formula; symmetry; method; result
chalcopyrite MgSiP2; I-42d; DFT (r2SCAN); E_f -0.53 eV atom⁻¹
ScZrC(311) slab; F-43m; DFT (r2SCAN); surface formation energy 1.78 J/m2
LiCuGaAlS4; P2221; r2SCAN+rVV10; B_0 70 GPa
ordered CaHf0.5Ti0.5O3; P2_1/m; DD-r2SCANH with spin-orbit coupling; lowest direct band-to-band transition energy minus band gap in DD-r2SCANH 0.00 eV
W4Co2InSn; Cmcm; DFT (r2SCAN); E_f 0.11 eV atom⁻¹
BeThN2; Cmcm; DFT (r2SCAN); average volume per atom 11.8 Å³/atom
Lu4Si6P3N17; Cm; DFT (r2SCAN); average volume per atom 12.1 Å³/atom
CuBe2AlO4; P-3m1; DFT (r2SCAN); B_0 206 GPa